compound  space group  case  functional  magnetic moment [μB per atom]
MnAuZn6  No. 123  spins antiparallel between neighbouring (110) planes  MS0  0.0